| compound | space group | functional | remark | result |
|---|---|---|---|---|
| hexagonal BeSnSeTe | No. 186 | rVV10 | - | lowest ω_opt(Γ) (< 0 if imaginary) 13.47 1/cm |
| CaMgAu2Sn | F222 | PET-MAD-S 1.6 (machine-learned potential) | - | V/N 22.8 Å³ per atom |
| BeAg2GeO4 | I-4 | MACE-MPA-0 (machine-learned potential) | - | V/N 12.3 Å³ per atom |
| trigonal Sn2Au2MgSr | No. 164 | hybrid DFT (HSE06) | without LO-TO splitting | top zone-centre optical mode 191 1/cm |